Calculations on a fluorine interstitial defect in Mo3Si [Pm-3n] (a further low-energy site, F surrounded by 1 Si and 3 Mo, offset 1.35 Å from the closest undisplaced Si position) with r²SCAN (remark: not checked against measurements) yield an energy relative to the most stable r2SCAN site (F with 1 Si and 3 Mo neighbors) excluding zero-point energy of 0.04 eV. Calculations on interstitial F in TiSi2 [Cmcm] (another low site, F next to 1 Si and 2 Ti, 1.18 Å from the nearest ideal Si site) with r2SCAN+rVV10 on rescaled r2SCAN geometries (remark: not checked against measurements) yield an energy relative to the most stable r2SCAN site (F with 1 Si and 2 Ti neighbors) excluding zero-point energy of 0.02 eV.